First-principles data

When Rb2AgTaS4 (Fddd, no. 70) is calculated with GGA-PBEsol (remark: doubtful: it includes the strain energy of another functional's geometry), the formation energy from the elements is -1.0 eV/atom.

We ran revPBE on TaNb2VN4 (R3m, no. 160) and found that its formation energy from the elements is -1.0 eV/atom.

We ran SevenNet-l3i5 (machine-learned potential) on TaVSiGe (Pmm2, no. 25) (remark: doubtful: it relaxed to a cell whose proportions differ from the given one's by over 8%) and found that its formation energy from the elements is -0.3 eV/atom.

When Mg3CuO4 (Cm, no. 8) is calculated with LDA, the formation energy from the elements is -2.5 eV/atom.

When Au2Cu3NiSn2 (Pm) is calculated with GGA-PBE, the formation energy from the elements is 0.0 eV/atom.

When Sn3TiS4Se4 (P-3m1, no. 164) is calculated with r2SCAN+D3(BJ), the formation energy from the elements is -0.7 eV/atom.

We ran r²SCAN on RuCoAl2 (P4/mmm, no. 123) (remark: doubtful: it includes the strain energy of another functional's geometry) and found that its formation energy from the elements is -0.6 eV/atom.

When Cu2GaN2I (I-4m2, no. 119) is calculated with r²SCAN (remark: doubtful: it includes the strain energy of another functional's geometry), the formation energy from the elements is 0.3 eV/atom.

When LiPb2ReO6 (Fm-3m, no. 225) is calculated with GGA-PBEsol, the formation energy from the elements is -1.5 eV/atom.

When TaMo2 (I4/mmm) is calculated with GGA-PBE, the formation energy from the elements is -0.2 eV/atom.

When ordered Hf0.5Ti0.5NbO4 (Pm, no. 6) is calculated with GGA-PBEsol, the formation energy from the elements is -3.0 eV/atom.

We ran MACE-MPA-0 (machine-learned potential) on PbGe5C2 (P3m1, no. 156) (remark: doubtful: it includes the strain energy of another functional's geometry) and found that its formation energy from the elements is 1.0 eV/atom.